DFT results

Task: estimate the SevenNet-0 (machine-learned potential) result for Al4In2CdLa [P4/mmm, #123] (ε_[110] = -1.5%, uniaxial) (remark: doubtful: it relaxed to a cell whose proportions differ from the given one's by over 8%).
Answer: volume per atom 24.1 A^3/atom

Q: What does MACE-MPA-0+D3(BJ) (machine-learned potential) give for Ag2LiCl3 [Cmmm, #65]?
A: The volume per atom is 20.0 A^3/atom.

Task: estimate the mBEEF result for RhRb3H6 [Fm-3m, #225].
Answer: volume per atom 17.2 A^3/atom

Task: estimate the PET-OMat-S (machine-learned potential) result for CrB3 [R-3m, #166].
Answer: volume per atom 7.9 A^3/atom

Task: estimate the PBEsol result for Cu3Ag2Ru [P3m1, #156] ((0001) plane strained biaxially by +1.2%).
Answer: volume per atom 13.8 A^3/atom

Task: estimate the PBEsol result for ordered Cd0.2Hg0.6Mg0.2Se [Imm2, #44].
Answer: volume per atom 28.2 A^3/atom

Task: estimate the MACE-MPA-0 (machine-learned potential) result for SnCrSrBaO6 [F-43m, #216] ((001) plane strained biaxially by +1.5%).
Answer: volume per atom 13.4 A^3/atom

Q: What does PBEsol give for Co3Fe5Ti [Imm2, #44] (remark: doubtful)?
A: The volume per atom is 11.3 A^3/atom.

Q: What does r2SCAN give for AgPdV2S4 [P312, #149]?
A: The volume per atom is 16.5 A^3/atom.

Q: What does r2SCAN give for Pd3S [Cmcm, #63] (ε_[100] = -1.5%, uniaxial)?
A: The volume per atom is 15.8 A^3/atom.

Q: What does PBEsol give for TiTa3C2Ge2 [P3m1, #156]?
A: The volume per atom is 13.7 A^3/atom.

Q: What does PET-OMat-S+D3(BJ) (machine-learned potential) give for Bi4Sb2S9 [Cm, #8]?
A: The volume per atom is 25.0 A^3/atom.

Task: estimate the PBEsol result for Ni4PtFe3 [C2/m, #12].
Answer: volume per atom 11.4 A^3/atom

Q: What does PBEsol give for Pb13Sn2Si [P3m1, #156]?
A: The volume per atom is 38.8 A^3/atom.

Task: estimate the PBEsol result for Sn3Ge12Si [R3m].
Answer: volume per atom 24.8 A^3/atom

Task: estimate the PET-OMat-S (machine-learned potential) result for Au3Pd4Cr [I4/mmm, #139].
Answer: volume per atom 16.1 A^3/atom

Q: What does PBEsol give for Ba2VO3H [Immm]?
A: The volume per atom is 14.4 A^3/atom.

Task: estimate the r2SCAN result for In4SbTe3S [Cm].
Answer: volume per atom 29.4 A^3/atom

Q: What does r2SCAN give for ordered In0.75Al0.25As0.5Sb0.5 [Pmm2, #25]?
A: The volume per atom is 30.2 A^3/atom.

Task: estimate the PET-OMat-S (machine-learned potential) result for Al5Cu4Ni [P3m1, #156].
Answer: volume per atom 13.5 A^3/atom

Q: What does SevenNet-l3i5 (machine-learned potential) give for Zr6NiGe2 [P-62m]?
A: The volume per atom is 19.9 A^3/atom.

Task: estimate the PBEsol result for Lu2O2Cl5 [Cmmm, #65].
Answer: volume per atom 24.0 A^3/atom

Q: What does MACE-MPA-0 (machine-learned potential) give for Pb3ZnHg2Te6 [Cmmm]?
A: The volume per atom is 32.0 A^3/atom.

Task: estimate the r2SCAN result for LuSr2SbO6 [C2/m, #12].
Answer: volume per atom 13.8 A^3/atom